Calculated properties

[r2SCAN+D3(BJ)-ATM] CaHe2ZrF6 (Fm-3m), neutral He vacancy, 40-atom cell, from the pure elements: defect formation energy = 0.04 eV
[r²SCAN] TaV2Mn3 (P4/mmm), neutral Mn-on-V antisite, 24-atom cell, from the pure elements (remark: doubtful: the cells may be in different spin or electronic states, so their differences needn't come from the stated change): defect formation energy = 0.85 eV
[GGA-PBEsol] ordered Ge0.75Si0.25 (Pm), neutral Si vacancy (site 4 of 4), supercell size: 64 atoms, chemical potential limit: Si-rich (remark: doubtful): defect formation energy = 2.40 eV
[GGA-PBEsol] V3Zn2N (P4132), neutral Zn-on-vanadium antisite defect, pure-element reservoirs, 24-atom supercell: defect formation energy = 2.23 eV